1. Sc₂InS(11-20) surface (space group R3m, No. 160), 8.8 Å film: MACE-MPA-0 (machine-learned potential) surface energy per unit area 0.95 J/m²
2. RbKS(110) surface (space group Pnma, No. 62), 10.6 Å film: N12-SX E_vac − E_CBM 0.99 eV
3. Sc₂HfFe₉ (space group R-3m, No. 166), neutral point defect Fe_Sc, 36-atom cell, from the pure elements: MACE-MPA-0 (machine-learned potential) E_f 1.46 eV
4. Zn₄Al₃(0001) surface (space group P6₃/m, No. 176), 11.5 Å film: HSEsol (remark: doubtful: it includes the strain energy of another functional's geometry) surface energy per unit area 0.67 J/m²
5. AgF(10-10) surface (space group P6₃/mmc, No. 194), 13.2 Å film: HSE12 (remark: doubtful) calculated energy gap 1.55 eV [experiment: bulk AgF (rocksalt, Fm-3m): band gap 2.8 eV (indirect)]
6. MgZr4Zn (space group P4/mmm), Ti substituting for Zr (next to 4 Mg and 8 Zr), 1 in 16: MACE-MPA-0 (machine-learned potential) (remark: doubtful: it relaxed to a cell whose proportions differ from the given one's by over 8%) substitution energy E_sub 0.27 eV
7. Rb₂KNb₃O₉ (space group P3m1, No. 156): N12 volume per atom 13.2 Å³/atom
8. AuInSn (space group P4₂/mmc, No. 131), point defect Mg_Sn, 1 in 8: r2SCAN meta-GGA a 4.672 Å, unit cell dimension c 6.616 Å, average distance from the dopant site to its 4 nearest neighbors 2.820 Å, per-atom volume change ΔV/V0 -1.452 %
9. Zr₃VS₈ (space group R-3m, No. 166): r²SCAN+rVV10 volume per atom 22.2 Å³/atom
10. LaZnAl2Si (space group I4mm), neutral Si-on-Zn antisite, 25-atom cell, from the pure elements: WC (remark: doubtful: it includes the strain energy of another functional's geometry) E_f 0.11 eV
11. Y4ScS4 (space group I4/m), (110) surface, 11.9 Å film: r2SCAN meta-GGA WF 2.63 eV
12. InGa₅P₂As₄ (space group Pmm2, No. 25), neutral point defect V_As (site 4 of 4), 24-atom cell, from the pure elements: HSE06 hybrid DFT (remark: doubtful: it includes the strain energy of another functional's geometry) E_f 2.89 eV
13. Sc₄Rh₂AuCu(10-10) surface (space group R-3m, No. 166), 6.6 Å film: SOGGA WF 3.42 eV
14. LaVO₃ (space group Pnma, No. 62), point defect P_O (5-fold site), 1 in 24: r2SCAN meta-GGA (remark: not the ground state) unit cell dimension c 5.606 Å, per-atom volume change ΔV/V0 3.195 %
15. Cu5Sb (space group C2/m), Pb substituting for Sb, 1 in 6: GGA-PBEsol mean density of states in a window of roughly ±0.4 eV centred on EF 0.288 states/eV per atom
16. LaOsGe₃ (space group I4mm, No. 107), point defect Sn_Ge (6-fold site), 6.67% Sn: GGA-PBEsol mean density of states in a window of roughly ±0.4 eV centred on EF 0.375 states/eV per atom
17. SrTcO₃(110) surface (space group C2/m, No. 12), 10.4 Å film: HSE06 hybrid DFT average nearest-neighbor distance ⟨dNN⟩ 1.964 Å, z_max − z_min of the slab's atomic positions 9.152 Å, minimum atomic pair distance r_min 1.759 Å
18. Ti₅Rh₃ (space group P6₃/mcm, No. 193), point defect Mo_Ti (8-fold site), 1 in 20: SCAN mean density of states in a window of roughly ±0.4 eV centred on EF 1.006 states/eV per atom
19. Ir₄Bi₃SbSe₄ (space group R3, No. 146): GGA-PBEsol formation enthalpy -0.32 eV/atom
20. MgSc2MnO6 (space group R-3), Ca substituting for Mg, 1 in 4: SOGGA total magnetization of the cell 12 μB, maximum site-projected spin moment 2.711 μB
21. LiCl₂(100) surface (space group P-1, No. 2), 10.5 Å film: HSE06 hybrid DFT calculated energy gap 4.31 eV
22. BaCu₂Al(10-10) surface (space group P6₃/mmc, No. 194), 3.7 Å film: optPBE-vdW (remark: doubtful) mean density of states in a window of roughly ±0.2 eV centred on EF 0.777 states/eV per atom
23. CaSn2, (10-10) film, about 12 Å thick: PBEsol+D3(BJ) (remark: doubtful) WF 4.37 eV
24. Zn₃CdGe₄N₈ (space group P1, No. 1): r2SCAN meta-GGA electron band mass 0.18 m_0